{"compound": "NbSi₂", "space_group": "P6₂22", "system": "substrate-free layer, 0.22 nm thick, parallel to the (0001) plane, 1 atomic layer, 300 K, current along [11-20]", "method": "r²SCAN", "remark": "not checked against measurements; magnetic here, unlike the bulk, perhaps spuriously; another spin state competes", "ballistic Landauer conductance per unit width at μ − E_F = -0.2 eV [G₀/nm]": 4.31, "ballistic Landauer conductance per unit width at μ − E_F = -0.1 eV [G₀/nm]": 4.57, "ballistic Landauer conductance per unit width at μ − E_F = +0.1 eV [G₀/nm]": 5.03, "ballistic Landauer conductance per unit width at μ − E_F = +0.2 eV [G₀/nm]": 5.36}
{"compound": "C40 TaSi₂(0001) homojunction at an interfacial F coverage of 6.7 atoms nm⁻²", "system": "listed from the bottom up, close-packed rows parallel", "method": "PBEsol + Landauer transport", "remark": "the same calculation in r2SCAN missed its lab check on sharp joins of pure metals; an idealized interface", "AR [fΩ m²]": 5.23, "mean electron reflection probability [%]": 64.7, "areal Landauer conductance [×10¹⁵ S/m²]": 0.1237}
{"compound": "V_O near an interface of Hf₀.₅Zr₀.₅O₂/SiO₂/Si(001)", "system": "0.4 Å into the amorphous SiO2 from interface 3, the second interface of SiO2 with Hf0.5Zr0.5O2, at a site bonded to 1 Hf + 1 Si + 1 Zr", "method": "TASK", "remark": "one site in one model; a metastable level in HSE06; not converged with the cell's size; the same calculation in HSE06 missed its lab check", "thermodynamic transition level ε(+2/+1) relative to the Si valence band maximum [eV]": 0.58}
{"compound": "AlNi", "space_group": "Pm-3m", "system": "under a constant hydrostatic pressure of 4 GPa, in tension along [111], other stresses relaxed, stress and strain counted from the hydrostatic state", "method": "r²SCAN", "remark": "past the first instability in r2SCAN", "lateral strain ε_lat parallel to [1-10] at 30% axial extension [%]": -5.9, "lateral strain ε_lat parallel to [1-10] at 32.5% axial extension [%]": -6.4}
{"compound": "the gas-phase ion-pair formation e⁻ + SiEtF → SiF⁻ + C2H5⁺ + e⁻", "method": "CCSD(T)//ωB97X-D3(BJ)", "remark": "not checked against measurements", "thermochemical reaction threshold ΔE(0 K) [eV]": 10.29}
{"compound": "3C-SiC (space group F-43m) with 0.926% of the C atoms replaced by N (4.5×10²⁰ cm⁻³)", "system": "periodic array of neutral dopants, at the undoped r2SCAN lattice, no spin-orbit coupling", "method": "r²SCAN", "remark": "not checked against measurements", "Fermi energy measured from the bottom of the conduction band in the dopant-free host with as many added electrons and a uniform neutralizing background [eV]": 0.305}
{"compound": "densified form of amorphous SiO₂", "system": "one triplet O2 molecule, at one cell's lowest site, centred 2.8 Å from the nearest atom of the undisturbed glass, closest contact O to O 2.69 Å, at rest", "method": "r²SCAN+rVV10", "remark": "the glass is a bond-switching model; the search can miss sites where the gas takes an electron or reacts", "net AIM charge on the molecule [e]": -0.03, "fraction of the gas-phase spin moment remaining localized on the molecule": 0.99, "bond length r of the molecule [Å]": 1.224, "maximum displacement d_max of any glass atom [Å]": 0.10, "distortion energy of the glass matrix [eV]": 0.04}
{"compound": "gas-phase reaction HfCl3(NCO) → HfCl3 + NCO", "method": "PBE0-D3(BJ)", "Hf-N internuclear distance to the outgoing ligand in the undissociated reactant [Å]": 1.988, "total Wiberg-Mayer bond order to the dissociating ligand": 0.92, "relaxed force constant of the breaking bond [N/m]": 354, "net Bader charge on the leaving group in the reactant [e]": -0.64, "D_e (frozen fragment geometries) [kJ/mol]": 548}
{"compound": "an O vacancy in amorphous In-Ga-Zn oxide (In:Ga:Zn = 3:1:2)", "system": "168-atom sample no. 5, Fermi level at the conduction band minimum, against ½O2", "method": "HSE06", "remark": "a learned potential made the glass; not checked against measurements", "formation energy at the most stable site in charge state +2 [eV]": 1.90, "formation energy at the most stable site in charge state 0 [eV]": 2.40}
{"compound": "CuAu-I AlGaAs₂", "system": "aluminum-site gold, an ordered alloy", "method": "r²SCAN with HSE06 band edges", "remark": "such peaks were too low in GaN", "luminescence peak if a centre of charge -2 captures a hole radiatively [eV]": 0.96}
{"compound": "gaseous Mo(HCOO)(OH)Br2", "method": "r²SCAN-D4//ωB97X-D3(BJ)", "remark": "the singlet is spin-contaminated, so the true gap may be twice this", "S–T gap (E_singlet − E_triplet) [kJ/mol]": 42.7}
{"compound": "gas-phase dissociative ionization e⁻ + Zn(OH)(dmap) → Zn(OH) + dmap⁺ (rearranged) + 2 e⁻", "system": "dmap: 1-dimethylamino-2-propoxo", "method": "r²SCAN-D4//ωB97X-D3(BJ)", "remark": "not checked against measurements", "thermochemical reaction threshold ΔE(0 K) [eV]": 9.03}
{"compound": "4H-SiC", "space_group": "P63mc", "system": "interstitial C next to interstitial H, 4H polytype, charge 0, Cs symmetry, local vibrational mode: the 7th highest of 7, in a phonon gap", "method": "r²SCAN", "remark": "its lab check passed, but had no case like this", "mode frequency (harmonic) [1/cm]": 679, "harmonic wavenumber with deuterium substituted for the hydrogen atom of the defect [1/cm]": 670, "harmonic vibrational wavenumber after ¹²C → ¹³C isotopic substitution of the defect's C [1/cm]": 670}
{"compound": "dissociation of InFBr⁻ into InF⁻ and Br in the gas phase", "method": "ωB97M-V//ωB97X-D3(BJ)", "remark": "not checked against measurements", "dissociation energy D_0 [eV]": 4.26}
{"compound": "gas-phase reaction PEt3 → PHEt2 + C2H4", "method": "CCSD(T)//PBE0-D3(BJ)", "remark": "not checked against measurements", "ΔH_298K for the reaction [kJ/mol]": 111.6}
{"compound": "process IrO(g) + e⁻ → Ir(g) + O⁺(g) + 2e⁻", "method": "CCSD(T)//ωB97X-D3(BJ)", "remark": "not checked against measurements; some of this molecule's thresholds have a large triples correction; includes a large, rough spin-orbit shift; a ground state's spin is unsure", "thermochemical reaction threshold ΔE(0 K) [eV]": 18.13}
{"compound": "gaseous Si(OH)2(OEt)⁺", "system": "singlet, cation of: ethoxodihydroxosilicon", "method": "ωB97X-D3(BJ)", "minimum center–ligand bond length r(Si–O) [Å]": 1.550, "longest center-to-ligand Si–O distance [Å]": 1.573, "min ∠O-Si-O [°]": 118, "maximum bond angle θ(O-Si-O) [°]": 121}
{"compound": "Al₀.₇₅Sc₀.₂₅N (wurtzite), Zn content 8.33% and Si content 8.33% of cation sites", "system": "stress-free, one quasi-random Al28Sc12Si4Zn4N48 cell, single domain", "method": "r²SCAN+rVV10", "remark": "this method missed its lab check", "d33 piezoelectric coefficient [pm/V]": 13.3, "d31 piezoelectric coefficient [pm/V]": -5.1, "d15 piezoelectric coefficient [pm/V]": -3.0, "film piezoelectric modulus d33,f under substrate clamping, along c [pm/V]": 8.32}
{"compound": "aqueous Si–C hydrolysis by H2O in SiC or SiCO modeled as a Si(OH)₃-CH₂SiH₃ cluster", "system": "no further explicit waters, etchant at 1 mol/L, an alternative to the lowest path found, dissociative path", "method": "PBE0-D3(BJ)/SMD//B3LYP-D4", "remark": "this method missed its lab check", "Gibbs free energy of activation ΔG‡ at 25 °C for the greatest climb from the reactants or any previously reached minimum [kJ/mol]": 202.7}
{"compound": "Rh(MeCp)(chd) adsorbed on Rh(111)", "system": "chd: 1,3-cyclohexadiene", "method": "RPBE//rev-vdW-DF2", "remark": "the same calculation in rev-vdW-DF2 missed its lab check", "binding energy to the surface (negative if bound) [eV]": 0.51, "E_f [reference phases: Rh(s), CH₄(g), H₂(g)] [eV]": 15.10}
{"compound": "the reaction Mo(C2H5)F4* → MoF4* + C2H5* on Mo(110)", "method": "harmonic transition-state theory on r²SCAN+rVV10//rev-vdW-DF2", "remark": "the same calculation in rev-vdW-DF2 missed its lab check on barriers; DFT didn't follow the whole path", "decadic logarithm of the forward rate coefficient in s⁻¹ at 200 °C": 10.7, "decadic logarithm of the forward rate coefficient in s⁻¹ at 300 °C": 11.1, "decadic logarithm of the forward rate coefficient in s⁻¹ at 400 °C": 11.5, "log10 of the reverse rate constant in s⁻¹ at 300 °C, per site at unit coverages": 3.7}
{"compound": "gaseous Li2(hmds)2(C4H10O)2 (C4H10O has SMILES CCOCC)", "system": "from the crystal with space group P-4n2, 2 formula units per primitive cell", "method": "rev-vdW-DF2", "μ [D]": 0.00, "d_avg(Li–O) [Å]": 1.927, "mean bridged Li-Li distance [Å]": 2.407, "d_avg(Li–N) [Å]": 2.018}
{"compound": "Cl⁻ formation from gaseous NiCl₂(NH₃) by electron-induced ion-pair dissociation, leaving NiCl(NH₃)⁺", "method": "ωB97M-V//ωB97X-D3(BJ)", "remark": "not checked against measurements; an electronic state is unsure", "thermochemical reaction threshold ΔE(0 K) [eV]": 7.53}
{"compound": "SiH₂Cl₂ adsorbate on hydroxylated hexagonal wurtzite ZnO(10-10) with surface densities of 3.0 nm⁻² terminal OH, 3.0 nm⁻² bridging OH and 3.0 nm⁻² H₂O", "system": "coverage 0.75 per nm², reacted: split into SiOH3Cl (with OH from the surface, unbound) and Cl (on Zn), 1 Si-Cl bond opened", "method": "HSE06-D3//r²SCAN+rVV10", "remark": "not checked against measurements; other products may be lower", "adsorption energy with surface reaction, referenced to the gas-phase molecule (exothermic negative) [eV]": -1.79}